Computed values

## CuCoRu2(11-20) slab (P-6m2), 3.9 Å thin film
HSEsol results
computed band gap Eg: 0.00 eV

## AlGa2N2As(100) slab (Imm2), 6.8 Å thin film
vdW-DF-cx results
density of states within about 0.2 eV of the Fermi energy: 0.074 states/eV per atom

## Ni2GeO4 (Fd-3m)
PBEsol+U results
highest spin magnetic moment among all atomic sites: 1.784 Bohr magnetons
experimental value: ordered moment 2.2 μB (spinel, for Ni, neutron diffraction)

## Mn3RhTe8 (R-3m), free-standing 2D crystal, N = 2 layers
r²SCAN results
magnetic moment per atom: 0.72 μB/atom